Simulation summary

[PBEsol] Ge2MgO6Zn (R3, no. 146): Debye temperature derived from elastic moduli = 590.0 K
[GFN1-xTB (tight binding)] Al5As2P3 (Cm, no. 8): Debye temperature derived from elastic moduli = 410.9 K
[RPBE] L10 PdZn (P4/mmm): Debye temperature derived from elastic moduli = 301.2 K
[PET-OMAD-S (machine-learned potential)] SnSi2C3 (Cmc21): Debye temperature derived from elastic moduli = 755.3 K